First-principles data

RuO$_2$/o-Hf$_{0.5}$Zr$_{0.5}$O$_2$/RuO$_2$ stack in short circuit ((001)-oriented Pca2_1 film, O-terminated (100) electrodes), 8 cation planes thick, ordered alloy, rutile RuO2 strained to fit the film, abrupt single-domain model, polarization counted from cubic fluorite, with 1/2 O removed and 1/2 N added for each outermost cation at its top interface, polarized toward the top interface; PBEsol on r²SCAN+rVV10 geometries (remark: not checked against measurements; an electrode reconstructed; an energy is sensitive to spin; the film became distorted at an interface; the reference film became distorted at an interface; includes any change in the interface's reconstruction); energy change from the stoichiometric interface (relative to O2 and N2 at 0 K, uncorrected) 2.94 eV per O replaced
shorted MFM stack of RuAl(110)/o-Hf$_{0.5}$Zr$_{0.5}$O$_2$(001) (Pca21)/RuAl(110), 8 cation planes thick, ordered alloy, CsCl-type RuAl strained to fit the film, abrupt single-domain model, polarization counted from cubic fluorite, with 1/2 O removed and 1/2 F added for each outermost cation at its top interface, polarized toward the top interface; PBEsol with a finer k-mesh on r²SCAN+rVV10 geometries (remark: not checked against measurements; includes any change in the interface's reconstruction); energy change from the stoichiometric interface (relative to O2 and F2 at 0 K, uncorrected) -0.11 eV per O replaced
TaN/o-Hf$_{0.5}$Zr$_{0.5}$O$_2$/TaN stack in short circuit ((001)-oriented Pca2_1 film, Ta-terminated (111) electrodes), 8 cation planes thick, ordered alloy, rock-salt TaN strained to fit the film, abrupt single-domain model, polarization counted from cubic fluorite, with 1/2 O removed and 1/2 N added for each outermost cation at its top interface, polarized away from the top interface; PBEsol with a finer k-mesh on r²SCAN+rVV10 geometries (remark: not checked against measurements; an electrode reconstructed; an electrode reconstructed in the reference capacitor; includes any change in the interface's reconstruction); energy change from the stoichiometric interface (relative to O2 and N2 at 0 K, uncorrected) 0.79 eV per O replaced
a shorted capacitor of polar (Pca21) ZrO2 (001) between Ti-ended TiN(111) electrodes, 8 cation planes thick, rock-salt TiN strained to fit the film, abrupt single-domain model, polarization counted from cubic fluorite, with 1/2 O removed and 1/2 F added for each outermost cation at its top interface, polarized toward the top interface; spin-polarized r²SCAN+rVV10 on geometries relaxed without spin (remark: not checked against measurements; includes any change in the interface's reconstruction); energy change from the stoichiometric interface (relative to O2 and F2 at 0 K, uncorrected) 0.48 eV per O replaced